Computed values

Q: What does WC give for LiScIrSb (space group F$\bar{4}$3m)?
A: The hole mass (harmonic mean over directions) is 0.333 m_e.